Simulation summary

Crystal  Symmetry  Method  Result
CsCaInCl$_{6}$  P312  r2SCAN with spin–orbit coupling  valence-band spin splitting 0.00 meV; conduction-electron spin splitting 0.00 meV
orthorhombic perovskite YInO$_{3}$  -  r2SCAN with spin–orbit coupling  valence-band spin splitting 0.00 meV; linear spin-splitting coefficient for holes 0.00 eV Å; conduction-electron spin splitting 0.00 meV; spin-splitting parameter α of the conduction band 0.00 eV Å
NaLiPbO3  C2/m  r2SCAN with spin–orbit coupling  valence-band spin splitting 0.00 meV; linear spin-splitting coefficient for holes 0.00 eV Å; conduction-electron spin splitting 0.00 meV; spin-splitting parameter α of the conduction band 0.00 eV Å
Na2Hg2PoO6  C2/m  r2SCAN with spin–orbit coupling  valence-band spin splitting 0.00 meV; linear spin-splitting coefficient for holes 0.00 eV Å; conduction-electron spin splitting 0.00 meV; spin-splitting parameter α of the conduction band 0.00 eV Å
Ba2CdF6  Immm  r2SCAN with spin–orbit coupling  valence-band spin splitting 0.00 meV; linear spin-splitting coefficient for holes 0.00 eV Å; conduction-electron spin splitting 0.00 meV; spin-splitting parameter α of the conduction band 0.00 eV Å
La$_{3}$InS$_{6}$  Cmc2$_{1}$  r2SCAN with spin–orbit coupling  valence-band spin splitting 14 meV; linear spin-splitting coefficient for holes 0.08 eV Å; conduction-electron spin splitting 1 meV
Ra$_{2}$ZrSnO$_{6}$  Fm-3m  r2SCAN with spin–orbit coupling  valence-band spin splitting 0.00 meV; linear spin-splitting coefficient for holes 0.00 eV Å; conduction-electron spin splitting 0.00 meV; spin-splitting parameter α of the conduction band 0.00 eV Å
Cs3SbS4  Pnma  r2SCAN with spin–orbit coupling  valence-band spin splitting 0.00 meV; linear spin-splitting coefficient for holes 0.00 eV Å; conduction-electron spin splitting 0.00 meV; spin-splitting parameter α of the conduction band 0.00 eV Å
Rb$_{2}$SnBr$_{2}$Cl$_{4}$  I4/mmm  r2SCAN with spin–orbit coupling  valence-band spin splitting 0.00 meV; linear spin-splitting coefficient for holes 0.00 eV Å; conduction-electron spin splitting 0.00 meV; spin-splitting parameter α of the conduction band 0.00 eV Å
SrLaAuS$_{3}$  Cmcm  r2SCAN with spin–orbit coupling  valence-band spin splitting 0.00 meV; linear spin-splitting coefficient for holes 0.00 eV Å; conduction-electron spin splitting 0.00 meV; spin-splitting parameter α of the conduction band 0.00 eV Å
TlBa$_{2}$BiS$_{5}$  Cmc2$_{1}$  r2SCAN with spin–orbit coupling  valence-band spin splitting 2 meV; conduction-electron spin splitting 0.00 meV; spin-splitting parameter α of the conduction band 0.26 eV Å
GeTeCl  P-1  r2SCAN with spin–orbit coupling  valence-band spin splitting 0.00 meV; linear spin-splitting coefficient for holes 0.00 eV Å; conduction-electron spin splitting 0.00 meV; spin-splitting parameter α of the conduction band 0.00 eV Å